monoclinic N5 Sb3 V1 in Cm / PBEsol+DMFT / maximum PM-phase persistent d-shell moment: 0.044 μ_B / maximum instantaneous local moment of a d shell: 1.584 μ_B / effective mass enhancement: 1.020
MnFeCo3PtNi2 in P2/m, +2.4% biaxial strain in the (001) plane / HSE12 / electronic DOS in a window of about ±0.2 eV centered on the Fermi energy: 0.221 states/eV per atom / degree of spin polarisation around E$_F$: -32.79 % / largest on-site spin moment: 4.028 μ_B
tetragonal Ir6 Mn1 Ta1 in P4/mmm / MACE-MPA-0 (machine-learned potential) / average volume per atom: 14.7 A^3/atom
tetragonal Cr1 N3 Ti2 in I4/mmm, (001) plane strained biaxially by -2.25% / LAK / net magnetic moment μ: 0.33 μ_B/atom
CaMg2Co in Cmcm / LDA (remark: doubtful: it includes the strain energy of another functional's geometry) / formation energy per atom: 0.10 eV/atom
trigonal antimony selenide bromide (SbSeBr) in P3m1, P3m1 configuration, 25% heteroatomic pairs / HLE17 / electronic DOS in a window of about ±0.4 eV centered on the Fermi energy: 0.405 states/eV per atom
orthorhombic Ni5 Si1 in Cmmm, (001) plane strained biaxially by +1.6% / GGA-PBEsol / a-axis length: 3.558 angstrom / b-axis lattice constant: 10.40 angstrom / lattice constant c: 3.406 angstrom / density ρ: 8.474 g/cm³ / average nearest-neighbor distance ⟨d$_{NN}$⟩: 2.417 angstrom / minimum first-shell distance around Si: 2.418 angstrom
tetragonal Ba3 O8 Pb5 in I4mm / r²SCAN / harmonic mean of the directional hole effective masses: 1.894 m0 / median optical transition energy: 5.434 eV
tetragonal Be1 Mn3 Te4 in P$\bar{4}$m2, same cell size and shape as BeZn$_3$Te$_4$ / PBEsol+DMFT / calculated E$_g$: 1.96 eV
AgGaS2 in R-3m, +2.25% shear strain between [11-20] and [1-100] / r²SCAN / conduction-band effective mass: 0.32 m0
cubic B1 Ir3 Sm1 in Pm$\bar{3}$m, (001) plane strained biaxially by -1.5% / r²SCAN (remark: doubtful: the cells may be in different spin or electronic states, so their differences needn't come from the stated change) / net magnetic moment μ: 1.00 μ_B/atom
Sc5Ag4Zn in P4/mmm / PET-OMAD-S (machine-learned potential) / formation energy per atom: -0.32 eV/atom